formula & theory & remark & lg(k_des/s⁻¹) at T = 200 °C & lg(k_des/s⁻¹) at T = 300 °C & lg(k_des/s⁻¹) at T = 400 °C \\
\hline
Ni(PF3)4–NiSi(010) adsorption system (nickel/silicon surface termination, Miller indices in the b < a < c setting) & detailed balance with unit sticking on optB88-vdW//rev-vdW-DF2 & the same calculation in rev-vdW-DF2 missed its lab check on binding energies; the surface itself rearranges & 12.1 & 13.0 & 13.6 \\
Mo(C6H6)2 adsorbed on the Mo(111) surface & detailed balance with unit sticking on optB88-vdW//rev-vdW-DF2 & the same calculation in rev-vdW-DF2 missed its lab check on binding energies & 1.5 & 4.1 & 5.8 \\
HCl adsorbed on the Ru(0001) surface & detailed balance with unit sticking on rev-vdW-DF2 & this method missed its lab check on binding energies; some starts fell apart, so it may be short-lived & 10.6 & 11.1 & 11.4 \\
CH4 adsorbed on Ni-terminated δ-Ni2Si(100) (axes b < a < c) & detailed balance with unit sticking on rev-vdW-DF2 & this method missed its lab check on binding energies & 11.2 & 11.5 & 11.7 \\
NO adsorbed on Si-terminated NiSi2(111) & detailed balance with unit sticking on r2SCAN+rVV10//rev-vdW-DF2 & the same calculation in rev-vdW-DF2 missed its lab check on binding energies; the surface itself rearranges & 2.7 & 5.2 & 7.0 \\
Co(EtCp)2 adsorbed on Al/Co-terminated CoAl(110) & detailed balance with unit sticking on optB88-vdW//rev-vdW-DF2 & the same calculation in rev-vdW-DF2 missed its lab check on binding energies & 2.2 & 5.2 & 7.3 \\
CH3CHNCH3 adsorbed on Al-terminated θ-CuAl2(001) & detailed balance with unit sticking on rev-vdW-DF2 & this method missed its lab check on binding energies & -3.9 & -0.1 & 2.6 \\
CH3CH2CHCH2 adsorbed on the Ir(111) surface & detailed balance with unit sticking on r2SCAN+rVV10//rev-vdW-DF2 & the same calculation in rev-vdW-DF2 missed its lab check on binding energies & 0.5 & 3.5 & 5.6 \\
BH3 adsorbed on the Rh(211) surface & detailed balance with unit sticking on r2SCAN+rVV10//rev-vdW-DF2 & the same calculation in rev-vdW-DF2 missed its lab check on binding energies; the slab's lower magnetic state isn't used & -16.0 & -10.3 & -6.3 \\
Al(C2H5)2Cl/RuAl(100) (Al-terminated) & detailed balance with unit sticking on rev-vdW-DF2 & this method missed its lab check on binding energies & -1.3 & 2.2 & 4.6 \\
C2H2 adsorbed on Sc/Si-terminated ScSi(010) (axes c < a < b) & detailed balance with unit sticking on optB88-vdW//rev-vdW-DF2 & the same calculation in rev-vdW-DF2 missed its lab check on binding energies; the program warned about an electronic state & -4.3 & -0.6 & 2.0 \\
I2/RhSi(011) (MnP-type, Si-terminated, axes b < a < c) & detailed balance with unit sticking on optB88-vdW//rev-vdW-DF2 & the same calculation in rev-vdW-DF2 missed its lab check on binding energies; some starts fell apart, so it may be short-lived & 3.2 & 5.3 & 6.7 \\
CH3NCH2 on the Si-terminated C49-TiSi2(021) surface (a < c < b) & detailed balance with unit sticking on r2SCAN+rVV10//rev-vdW-DF2 & the same calculation in rev-vdW-DF2 missed its lab check on binding energies & -1.1 & 2.2 & 4.5 \\
CH3CHO adsorbed on the Co(0001) surface & detailed balance with unit sticking on r2SCAN+rVV10//rev-vdW-DF2 & the same calculation in rev-vdW-DF2 missed its lab check on binding energies & 4.8 & 7.0 & 8.5 \\
Al(CH3CH(CH2)CH3)2(N(CH3)2) adsorbed on Al-terminated Al3Ta(110) & detailed balance with unit sticking on optB88-vdW//rev-vdW-DF2 & the same calculation in rev-vdW-DF2 missed its lab check on binding energies & -2.2 & 1.7 & 4.3 \\
AlI adsorbed on Al-terminated γ-TiAl(110) & detailed balance with unit sticking on RPBE//rev-vdW-DF2 & the same calculation in rev-vdW-DF2 missed its lab check on binding energies & -5.6 & -1.8 & 0.8 \\